Computed values

Ge₃As₂P in C2/m, No. 12 was studied in r²SCAN, where its total magnetic moment per atom equals 0.00 Bohr magnetons per atom.

Al₂Te₃ (aluminium telluride) in Cc, No. 9 was studied in a model fitted to full electron-phonon transport (PBEsol, on bands fitted to HSE06's, with spin-orbit coupling), where its (S²σ)_max for holes equals 5 μW/(cm K²).

Within r²SCAN, Zn₂AlO₂N in Cmc2₁, No. 36 is found to have a calculated smallest direct gap of 2.30 eV.

Within r2SCAN's bands fitted to HSE06's (with spin-orbit coupling), HgZn₂Se₃ in Cc, No. 9 is found to have a SOC-included HSE06 gap of the input bands of 1.32 eV.

SrTeO4 in Pbcn was studied in r²SCAN, where its ρ equals 5.02 g/cm^3, its ΔE vs. competing phases equals -112 meV/atom and its E_coh equals 4.53 eV/atom.

the Cu₆Zn₂Ge (11̄1) surface in P1̄, No. 2 was studied in PBEsol, where its workfunction equals 4.79 eV.

the Th₃WN₆ (110) surface in Cmc2₁, No. 36 was studied in r²SCAN, where its surface energy equals 0.98 J/m².

α-magnesium pyrovanadate was studied in r²SCAN, where its calculated bandgap energy equals 3.56 eV.